Simulation summary

r2SCAN run on Ba2CrO6Ru [P-3m1, No. 164] finished: computed least direct gap = 0.74 eV
r2SCAN run on Ga2Nb3 [P4/mbm, No. 127] finished: bulk modulus = 179 GPa